Simulation summary

titanium disilicide (space group Pnma)
functional: r²SCAN
real part ε_1 of the complex permittivity for 633 nm light: 6.7
imaginary part of the dielectric constant at a wavelength of 633 nm: 27